DFT results

MoN (Pnma), carbon interstitial defect (Cᵢ), another low site, C takes a site of N and pushes that atom out, C next to 1 N, host N displaced off the lattice sites, 0.52 Å from the nearest ideal N site by r2SCAN meta-GGA → C vibrational energy ħω (lowest of three modes, frozen host lattice) 59 meV, ħω_2 of C in the frozen host (ω1 ≤ ω2 ≤ ω3) 76 meV, vibrational quantum hν of C in a rigid host (stiffest of three modes) 139 meV
bare Ru(0001), C atom (bonded to H, 2 C and Ru; one of 5 alike) of intact adsorbed RuCp2, coverage 0.99 per nm² by r2SCAN on r2SCAN+rVV10 geometries (remark: partly dissociated, with a bond stretched by over 18%; a charge-transfer final state, so the main line may lie higher) → Bader charge of C with the core hole (hole charge included) -1.25 e, core-hole-induced increase in the adsorbate's Bader electron count (overestimates CT) 0.88
TiAl3 (I4/mmm), substitutional potassium on the titanium site by PBEsol on r2SCAN geometries (remark: not checked against measurements) → K impurity formation energy, referenced to bulk K and bulk Ti 5.02 eV
Si₂Cl₆ adsorbed at the bare (0001) face of β-Si₃N₄, coverage 0.67 per nm², intact by RPBE-D3//r2SCAN+rVV10 (remark: not checked against measurements; partly dissociated, with a bond stretched by over 18%; the surface is metastable, as it has a lower form; at best metastable, as a reacted form is lower in r2SCAN+rVV10) → E_ads (negative for stable adsorption) -2.94 eV
amorphous In-Ga oxide (In:Ga = 2:1), O atom (bonded to 3 In and 1 Ga; 3.58 Å from the defect) at interstitial H (charge -1; as a hydroxyl; nearest metals Ga at 2.5 Å, In at 2.6 Å, In at 2.7 Å, Ga at 2.8 Å and In at 3.5 Å) by HSE06 on r2SCAN geometries (remark: such values missed their lab check; a learned potential made the glass; it may ionize in a larger cell; metals trap two of the electrons, and in HSE06 such forms are almost never as stable as charge +1) → ¹⁷O quadrupole coupling constant (C_Q) 3.76 MHz
α-quartz SiO₂ (P3₂21), oxygen divacancy (V_O–V_O), net spin 1 μB at charge +1 and 0 μB at charge 0, in a metastable form at charge 0 by DD-r2SCAN + one-dimensional multiphonon theory with HSE06 coupling (remark: one charge is never the lowest (negative U); other routes probably dominate; depends on where the coupling is taken; such values missed their lab check badly, and real capture can be far faster) → electron capture cross section by direct multiphonon emission at room temperature for the defect in charge state +1 5.7e-23 cm²
oxygen vacancy in amorphous mixed Sn–Zn oxide, metal ratio Sn:Zn = 1:2, mean over sites by HSE06 hybrid DFT (remark: a learned potential made the glass; not checked against measurements; the RPA puts such levels lower in energy; some of its traps are shallow in r2SCAN, and may ionise in a larger cell) → (0/+2) transition level below the conduction band 0.01 eV, E_CBM − ε(+2/0), with any energy-lowering hop made in each charge state -0.08 eV, EC − ε(+2/0), both charge states at one site 0.18 eV
clean alpha-Al₂O₃ (0001), ordered monolayer of the carboxylic acid C7H5F9O2 (R-COOH → RCOO* + H*, R = 1H,1H,2H,2H-perfluorohexyl, H* on a surface anion), 3.41 molecules per nm², 2 per cell by r2SCAN+rVV10 on rev-vdW-DF2 geometries (remark: not checked against measurements) → reaction energy per molecule relative to the uncoated surface and gas-phase molecules (negative = favorable) -2.95 eV
4H-SiC, substitutional boron impurity at the silicon site adjacent to a substitutional scandium impurity at the silicon site (B_Si–Sc_Si), 4H polytype, charge -1, spin 1/2, on the hexagonal site of Si and the quasi-cubic site of Si, about Cs symmetry, nucleus: C with 1 B at 1.74 Å and 3 Si at 1.89 Å, 2.71 Å from the atom with the most spin, mean of 2 alike by r2SCAN on HSE06 geometries (remark: in a test radical the isotropic part was over 25% off the all-electron value) → ¹³C isotropic hyperfine parameter a_iso 16.0 MHz, dipolar part of the ¹³C hyperfine interaction, (A∥ − A_iso)/2 3.02 MHz
dissociation of adsorbed CH₂NH₂ into CHNH₂* and H* on Al-terminated NiAl(100) by rev-vdW-DF2 (remark: this method missed its lab check) → barrier height from the adsorbed reactant to the transition state 1.53 eV
GaAs, gallium antisite on the arsenic site adjacent to a substitutional sulfur impurity at the arsenic site (Ga_As–S_As), charge +1, spin 1, about Cs symmetry, nucleus: Ga with 4 Ga at 2.39 to 2.52 Å, part of the defect and with the most spin by r2SCAN on HSE06 geometries (remark: the ground state is unsure) → ∫(ρ↑ − ρ↓) dV over the atom's Voronoi cell 0.449 electrons
cubic BN, carbon interstitial defect (Cᵢ), charge -1, 1 unpaired electron by GGA-PBEsol (remark: from a small supercell, whose images affect the defect strongly) → minimum carbon–nitrogen separation r_min 1.31 Å, radial force constant of the shortest C–N pair 57.3 eV/Å², d_C–B (2 nearest B) 1.46 Å, harmonic carbon–boron stretch constant for the 2 closest boron atoms 31.7 eV/Å²